Q: What does LAK on r2SCAN geometries give for a Zn atom (bonded to 4 O; 3.48 Å from the defect) at interstitial H (charge +1; as a hydroxyl; nearest metals Zn at 2.7 Å, Zn at 2.7 Å, Zn at 2.7 Å, Zn at 3.5 Å and In at 3.8 Å) in amorphous InGaZnO4 with a low mass density of 5.24 g cm⁻³ (remark: such values missed their lab check; a learned potential made the glass)?
A: The QCC C_Q for Zn-67 is 28.5 MHz.

Task: estimate the HSE06 on r2SCAN geometries result for a Zn atom (bonded to 4 O; 3.94 Å from the defect) at interstitial H (charge +1; as a hydroxyl; nearest metals Ga at 2.4 Å, In at 2.6 Å, In at 2.6 Å, Zn at 2.7 Å and Zn at 2.9 Å) in In-Ga-Zn oxide (amorphous, 1:3:6 metal atomic ratio) (remark: such values missed their lab check; a learned potential made the glass).
Answer: QCC C_Q for Zn-67 16.2 MHz

Q: What does LAK on r2SCAN geometries give for a Zn atom (bonded to 4 O; 2.40 Å from the defect) at interstitial H (charge +1; as a hydroxyl; nearest metals Zn at 2.3 Å, Zn at 2.4 Å, Zn at 2.4 Å, In at 2.5 Å and Zn at 2.6 Å) in In-Ga-Zn oxide (amorphous, 1:1:4 metal atomic ratio) (remark: such values missed their lab check; a learned potential made the glass; includes a lasting rearrangement of the glass)?
A: The QCC C_Q for Zn-67 is 21.4 MHz.

Q: What does r2SCAN with semicore states give for a Zn atom (bonded to 4 O at 1.88 to 2.06 Å) in amorphous oxide of In and Zn in the atomic ratio 1:1 (defect-free, melt-quenched sample 4) (remark: such values missed their lab check; a learned potential made the glass)?
A: The QCC C_Q for Zn-67 is -31.8 MHz.

Task: estimate the HSE06 on r2SCAN geometries result for a Zn atom (bonded to 4 O at 1.90 to 2.20 Å) in amorphous In-Zn oxide (In:Zn = 1:3) (defect-free, quenched sample 1) (remark: such values missed their lab check; a learned potential made the glass).
Answer: QCC C_Q for Zn-67 25.8 MHz

Q: What does LAK on r2SCAN geometries give for a Zn atom (with a share of the trapped electrons; neighbours O at 1.95, 1.98 and 2.13 Å; nearest metal In at 2.72 Å; 1.77 Å from the defect) at an O vacancy (charge 0; the missing O was bonded to 3 In and 1 Zn; nearest metals Zn at 1.8 Å, In at 2.1 Å, In at 2.6 Å, In at 2.7 Å and Ga at 3.1 Å) in In-Ga-Zn oxide (amorphous, 4:2:3 metal atomic ratio) (remark: such values missed their lab check; a learned potential made the glass)?
A: The QCC C_Q for Zn-67 is 18.4 MHz and the quadrupolar asymmetry parameter ηQ is 0.69.

Task: estimate the LAK on r2SCAN geometries result for a Zn atom (bonded to 4 O; 3.68 Å from the defect) at an O vacancy (charge 0; the missing O was bonded to 2 In and 1 Ga; nearest metals Ga at 1.5 Å, In at 1.8 Å, Zn at 3.2 Å, In at 3.3 Å and Zn at 3.4 Å) in In-Ga-Zn oxide (amorphous, 5:1:6 metal atomic ratio) (remark: such values missed their lab check; a learned potential made the glass; includes a lasting rearrangement of the glass).
Answer: QCC C_Q for Zn-67 12.6 MHz

Task: estimate the r2SCAN with semicore states result for a Zn atom (bonded to 4 O at 1.89 to 1.99 Å) in In-Ga-Zn oxide (amorphous, 1:1:2 metal atomic ratio) (defect-free, melt-quenched sample 5) (remark: such values missed their lab check; a learned potential made the glass).
Answer: QCC C_Q for Zn-67 18.5 MHz